Computed values

With r²SCAN+rVV10 shifted to the HSE06 gap, we obtain for trigonal Ga$_{2}$InRbBr$_{8}$ (space group P$\bar{3}$) a real part of the refractive index at 589 nm with the electric field perpendicular to c of 1.91 and an index of refraction for c-polarized light (589 nm) of 1.96.
With r²SCAN+rVV10 shifted to the HSE06 gap, we obtain for monoclinic BiAcCs$_{2}$Se$_{4}$ (space group P2/m) a refractive index (589 nm, nearly ⊥ ab plane) of 2.64, a n(589 nm) at 5° from the a axis of 2.81 and a n$_{b}$(589 nm) of 2.95.
Calculations on triclinic C$_{10}$H$_{10}$O$_{4}$S$_{2}$ (space group P$\bar{1}$) with r²SCAN+rVV10 shifted to the HSE06 gap yield a RI at 589 nm (24° from the c axis) of 1.61, a n(589 nm) at 25° from the a axis of 1.92 and a refractive index n at 32° from [010] (λ = 589 nm) of 2.12.
Calculations on triclinic C$_{8}$H$_{14}$CdO$_{12}$ (space group P$\bar{1}$) with r²SCAN+rVV10 shifted to the HSE06 gap yield a refractive index n at 35° from [010] (λ = 589 nm) of 1.47, a n(589 nm) at 33° from the a axis of 1.63 and a refractive index (589 nm, nearly ⊥ ab plane) of 1.87.
With r²SCAN shifted to the HSE06 gap+SOC, we obtain for Fr4HgBi2 (space group R-3m) a real part of the refractive index at 589 nm with the electric field perpendicular to c of 2.74 and an index of refraction for c-polarized light (589 nm) of 4.00.
Calculations on triclinic C$_{9}$H$_{3}$BrOS$_{2}$ (space group P$\bar{1}$) with r²SCAN+rVV10 shifted to the HSE06 gap yield a refractive index n at 53° from [010] (λ = 589 nm) of 1.98, a RI at 589 nm (33° from the c axis) of 2.06 and a refractive index n at 51° from [010] (λ = 589 nm) of 2.43.
With r²SCAN shifted to the HSE06 gap, we obtain for orthorhombic ThSr$_{2}$H$_{8}$ (space group Immm) a refractive index along the a axis at 589 nm of 2.47, a n$_{b}$(589 nm) of 2.34 and an index of refraction for c-polarized light (589 nm) of 2.30.
Calculations on tetragonal ScBa$_{2}$O$_{3}$Br (space group P4/nmm) with r²SCAN shifted to the HSE06 gap yield a real part of the refractive index at 589 nm with the electric field perpendicular to c of 1.96 and an index of refraction for c-polarized light (589 nm) of 1.99.